DFT results

a-GaZnO (Ga:Zn = 1:2), O atom (bonded to 1 Ga and 3 Zn; 3.46 Å from the defect) (the higher in coupling of 2 such) at an O vacancy holding two H (charge +2; as one H on metal and a hydroxyl; the missing O was bonded to 2 Ga and 1 Zn; nearest metals Ga at 1.9 Å, Ga at 1.9 Å, Ga at 2.9 Å, Zn at 3.0 Å and Zn at 3.3 Å) / DFT (r2SCAN) (remark: such values missed their lab check; a learned potential made the glass) / nuclear quadrupole coupling constant C_Q of ¹⁷O: -2.12 MHz / quadrupole asymmetry parameter η: 0.47
a-GaZnO (Ga:Zn = 2:1), O atom (bonded to 3 Ga; 2.37 Å from the defect) at interstitial H (charge -1; as a hydroxyl; nearest metals Zn at 2.2 Å, Zn at 2.5 Å, Ga at 2.5 Å, Ga at 2.7 Å and Ga at 2.7 Å) / DFT (r2SCAN) (remark: such values missed their lab check; a learned potential made the glass; the structure isn't a minimum in HSE06; metals trap two of the electrons; includes a lasting rearrangement of the glass) / nuclear quadrupole coupling constant C_Q of ¹⁷O: 5.13 MHz / quadrupole asymmetry parameter η: 0.16
a-GaZnO (Ga:Zn = 5:1), O atom (of a hydroxyl; neighbours Ga at 1.86 Å (which has 4 O), Ga at 2.04 Å (5 O); H at 1.007 Å; 1.01 Å from the defect) at interstitial H (charge +1; as a hydroxyl; nearest metals Ga at 2.3 Å, Ga at 2.5 Å, Zn at 2.6 Å, Ga at 2.6 Å and Zn at 3.1 Å) / DFT (r2SCAN) (remark: such values missed their lab check; a learned potential made the glass) / nuclear quadrupole coupling constant C_Q of ¹⁷O: 5.37 MHz / quadrupole asymmetry parameter η: 0.52
amorphous In-Zn oxide (In:Zn = 1:5), O atom (bonded to 1 In and 3 Zn; 2.90 Å from the defect) at interstitial H (charge -1; as H on metal; nearest metals Zn at 1.6 Å, Zn at 1.7 Å, Zn at 2.4 Å, Zn at 2.5 Å and In at 3.1 Å) / DFT (r2SCAN) (remark: such values missed their lab check; a learned potential made the glass; usually not the lowest form at this charge) / nuclear quadrupole coupling constant C_Q of ¹⁷O: -2.14 MHz / quadrupole asymmetry parameter η: 0.85
a-InZnO (In:Zn = 1:3), O atom (bonded to 4 Zn at 1.90 to 2.07 Å), quenched sample no. 5, free of defects / HSE06 on r2SCAN geometries (remark: such values missed their lab check; a learned potential made the glass; the sign means little, as η is near 1) / nuclear quadrupole coupling constant C_Q of ¹⁷O: 2.07 MHz
a-GaZnO (Ga:Zn = 1:1), O atom (neighbours Ga at 1.81 Å (which has 4 O), Zn at 1.92 Å (4 O), Zn at 2.01 Å (4 O); 3.58 Å from the defect) at an O vacancy holding one H (charge -1; as H on metal; the missing O was bonded to 2 Ga and 2 Zn; nearest metals Ga at 1.7 Å, Zn at 2.1 Å, Ga at 2.3 Å, Zn at 2.4 Å and Zn at 2.8 Å) / DFT (r2SCAN) (remark: such values missed their lab check; a learned potential made the glass; it may ionize in a larger cell; metals trap two of the electrons) / nuclear quadrupole coupling constant C_Q of ¹⁷O: 5.42 MHz / quadrupole asymmetry parameter η: 0.25
a-InGaO (In:Ga = 1:1), O atom (neighbours Ga at 1.92 Å (which has 5 O), Ga at 2.05 Å (4 O), In at 2.19 Å (6 O), In at 2.21 Å (4 O); 2.43 Å from the defect) at an O vacancy holding one H (charge +1; as H on metal; the missing O was bonded to 1 In and 2 Ga; nearest metals Ga at 1.6 Å, In at 2.1 Å, Ga at 2.1 Å, In at 3.5 Å and Ga at 3.7 Å) / LAK on r2SCAN geometries (remark: such values missed their lab check; a learned potential made the glass) / nuclear quadrupole coupling constant C_Q of ¹⁷O: 1.07 MHz / quadrupole asymmetry parameter η: 0.40
a-InGaO (In:Ga = 1:2), O atom (bonded to 3 Ga; 1.68 Å from the defect) at an O vacancy with one H 3.4 Å away (charge +1; as H on metal; the missing O was bonded to 1 In and 3 Ga; the metals nearest to the vacant site are Ga at 1.8 Å, Ga at 2.0 Å, Ga at 2.2 Å, In at 2.7 Å and Ga at 3.3 Å) / HSE06 on r2SCAN geometries (remark: such values missed their lab check; a learned potential made the glass) / nuclear quadrupole coupling constant C_Q of ¹⁷O: 6.82 MHz
a-GaZnO (Ga:Zn = 1:5), O atom (bonded to 1 Ga and 2 Zn; 1.90 Å from the defect) at interstitial H (charge +1; as a hydroxyl; nearest metals Zn at 2.4 Å, Zn at 2.5 Å, Zn at 2.6 Å, Zn at 2.6 Å and Ga at 2.8 Å) / DFT (r2SCAN) (remark: such values missed their lab check; a learned potential made the glass) / nuclear quadrupole coupling constant C_Q of ¹⁷O: 5.08 MHz / quadrupole asymmetry parameter η: 0.20
a-InZnO (In:Zn = 5:1), O atom (of a hydroxyl; neighbours In at 2.28 Å (which has 6 O), In at 2.29 Å (6 O), In at 2.45 Å (6 O); H at 0.996 Å; 1.0 Å from the defect) at interstitial H (charge -1; as a hydroxyl; nearest metals In at 2.6 Å, In at 2.8 Å, In at 2.8 Å, In at 2.8 Å and In at 2.8 Å) / LAK on r2SCAN geometries (remark: such values missed their lab check; a learned potential made the glass; it may ionize in a larger cell; metals trap two of the electrons, and in HSE06 such forms are almost never as stable as charge +1; includes a lasting rearrangement of the glass) / nuclear quadrupole coupling constant C_Q of ¹⁷O: -3.60 MHz / quadrupole asymmetry parameter η: 0.38
amorphous In-Ga-Zn oxide (In:Ga:Zn = 1:2:1), O atom (bonded to 1 Ga and 2 Zn; 2.89 Å from the defect) at an O vacancy (charge 0; the missing O was bonded to 1 In and 2 Ga; nearest metals Ga at 1.5 Å, Ga at 1.8 Å, In at 2.9 Å, In at 2.9 Å and Zn at 3.2 Å) / LAK on r2SCAN geometries (remark: such values missed their lab check; a learned potential made the glass) / nuclear quadrupole coupling constant C_Q of ¹⁷O: 4.80 MHz
a-InGaO (In:Ga = 1:5), O atom (of a hydroxyl; neighbours Ga at 1.86 Å (which has 4 O), In at 2.32 Å (4 O); H at 0.989 Å; 0.99 Å from the defect) at interstitial H (charge -1; as a hydroxyl; nearest metals Ga at 2.4 Å, In at 2.6 Å, Ga at 2.7 Å, Ga at 2.9 Å and Ga at 2.9 Å) / LAK on r2SCAN geometries (remark: such values missed their lab check; a learned potential made the glass; metals trap two of the electrons, and in HSE06 such forms are almost never as stable as charge +1) / nuclear quadrupole coupling constant C_Q of ¹⁷O: 6.11 MHz / quadrupole asymmetry parameter η: 0.77
a-InZnO (In:Zn = 2:1), O atom (bonded to 2 In and 2 Zn; 3.24 Å from the defect) at an O vacancy (charge 0; the missing O was bonded to 3 In; nearest metals In at 1.9 Å, In at 2.0 Å, In at 2.5 Å, Zn at 3.0 Å and Zn at 3.1 Å) / DFT (r2SCAN) (remark: such values missed their lab check; a learned potential made the glass) / nuclear quadrupole coupling constant C_Q of ¹⁷O: -2.74 MHz / quadrupole asymmetry parameter η: 0.57
a-InZnO (In:Zn = 1:2), O atom (bonded to 1 In and 3 Zn; 3.83 Å from the defect) at an O vacancy holding one H (charge +1; as H on metal; the missing O was bonded to 4 Zn; nearest metals Zn at 1.8 Å, Zn at 1.8 Å, Zn at 2.0 Å, Zn at 2.4 Å and Zn at 3.1 Å) / DFT (r2SCAN) (remark: such values missed their lab check; a learned potential made the glass) / nuclear quadrupole coupling constant C_Q of ¹⁷O: -1.82 MHz / quadrupole asymmetry parameter η: 0.71
Ga2O3 in the amorphous state, O atom (bonded to 3 Ga; 3.51 Å from the defect) at an O vacancy holding one H (charge +1; as H on metal; the missing O was bonded to 3 Ga; nearest metals Ga at 2.0 Å, Ga at 2.0 Å, Ga at 2.2 Å, Ga at 3.1 Å and Ga at 3.3 Å) / DFT (r2SCAN) (remark: such values missed their lab check; a learned potential made the glass) / nuclear quadrupole coupling constant C_Q of ¹⁷O: 6.08 MHz / quadrupole asymmetry parameter η: 0.33
a-InGaO (In:Ga = 2:1), O atom (bonded to 1 In and 2 Ga; 2.86 Å from the defect) at an O vacancy (charge 0; the missing O was bonded to 2 In and 1 Ga; nearest metals In at 1.6 Å, Ga at 1.7 Å, In at 2.6 Å, In at 3.3 Å and In at 3.6 Å) / LAK on r2SCAN geometries (remark: such values missed their lab check; a learned potential made the glass) / nuclear quadrupole coupling constant C_Q of ¹⁷O: 4.75 MHz
InGaZnO4 in the amorphous state, O atom (bonded to 2 Ga and 1 Zn; 3.25 Å from the defect) at an O vacancy with one H 2.2 Å away (charge -1; as H on metal; the missing O was bonded to 1 Ga and 2 Zn; the metals nearest to the vacant site are Zn at 1.6 Å, Ga at 1.7 Å, Zn at 1.7 Å, Zn at 2.7 Å and Zn at 3.3 Å) / HSE06 on r2SCAN geometries (remark: such values missed their lab check; a learned potential made the glass; it may ionize in a larger cell; metals trap two of the electrons, and in HSE06 such forms are almost never as stable as charge +1) / nuclear quadrupole coupling constant C_Q of ¹⁷O: 4.91 MHz
In-Ga-Zn oxide (amorphous, 2:3:1 metal atomic ratio), O atom (of a hydroxyl; neighbours Ga at 1.90 Å (which has 5 O), In at 2.09 Å (6 O); H at 0.983 Å; 0.98 Å from the defect) at interstitial H (charge +1; as a hydroxyl; nearest metals Ga at 2.5 Å, Ga at 2.6 Å, Ga at 2.6 Å, Zn at 2.7 Å and In at 2.8 Å) / DFT (r2SCAN) (remark: such values missed their lab check; a learned potential made the glass) / nuclear quadrupole coupling constant C_Q of ¹⁷O: 6.61 MHz / quadrupole asymmetry parameter η: 0.63
In-Ga-Zn oxide (amorphous, 3:2:1 metal atomic ratio), O atom (bonded to 2 In and 2 Ga at 1.92 to 2.24 Å), quenched sample no. 7, free of defects / DFT (r2SCAN) (remark: such values missed their lab check; a learned potential made the glass) / nuclear quadrupole coupling constant C_Q of ¹⁷O: 3.42 MHz / quadrupole asymmetry parameter η: 0.50
In2O3 in the amorphous state, O atom (bonded to 3 In; 3.13 Å from the defect) at interstitial H (charge +1; as a hydroxyl; nearest metals In at 2.4 Å, In at 2.6 Å, In at 2.7 Å, In at 2.9 Å and In at 3.0 Å) / DFT (r2SCAN) (remark: such values missed their lab check; a learned potential made the glass) / nuclear quadrupole coupling constant C_Q of ¹⁷O: 4.54 MHz / quadrupole asymmetry parameter η: 0.64
In-Ga-Zn oxide (amorphous, 1:3:6 metal atomic ratio), O atom (bonded to 1 In and 3 Zn; 3.37 Å from the defect) at an O vacancy holding one H (charge -1; as H on metal; the missing O was bonded to 1 Ga and 3 Zn; nearest metals Zn at 1.5 Å, Ga at 1.7 Å, Zn at 2.0 Å, Zn at 2.3 Å and Ga at 3.5 Å) / LAK on r2SCAN geometries (remark: such values missed their lab check; a learned potential made the glass; metals trap two of the electrons, and in HSE06 such forms are almost never as stable as charge +1) / nuclear quadrupole coupling constant C_Q of ¹⁷O: 1.40 MHz
In-Ga-Zn oxide (amorphous, 2:1:1 metal atomic ratio), O atom (bonded to 3 In and 1 Ga; 2.56 Å from the defect) at interstitial H (charge +1; as a hydroxyl; nearest metals In at 2.5 Å, In at 2.5 Å, Ga at 2.5 Å, Ga at 2.5 Å and In at 2.9 Å) / DFT (r2SCAN) (remark: such values missed their lab check; a learned potential made the glass) / nuclear quadrupole coupling constant C_Q of ¹⁷O: 1.99 MHz / quadrupole asymmetry parameter η: 0.68
In-Ga-Zn oxide (amorphous, 3:1:1 metal atomic ratio), O atom (bonded to 3 In and 1 Zn; 2.58 Å from the defect) at an O vacancy (charge +2; the missing O was bonded to 2 In, 1 Ga and 1 Zn; nearest metals Zn at 2.3 Å, In at 2.5 Å, In at 2.7 Å, Ga at 2.9 Å and In at 3.1 Å) / HSE06 on r2SCAN geometries (remark: such values missed their lab check; a learned potential made the glass) / nuclear quadrupole coupling constant C_Q of ¹⁷O: 3.64 MHz
amorphous In-Zn oxide (In:Zn = 1:1), O atom (bonded to 2 In and 1 Zn; to 3 In and 1 Zn without the defect; 3.04 Å from the defect) at an O vacancy holding one H (charge -1; as H on metal; the missing O was bonded to 3 In; nearest metals In at 2.1 Å, In at 2.2 Å, In at 2.3 Å, Zn at 3.1 Å and Zn at 3.2 Å) / DFT (r2SCAN) (remark: such values missed their lab check; a learned potential made the glass; it may ionize in a larger cell; metals trap two of the electrons, and in HSE06 such forms are almost never as stable as charge +1) / nuclear quadrupole coupling constant C_Q of ¹⁷O: 1.63 MHz / quadrupole asymmetry parameter η: 0.40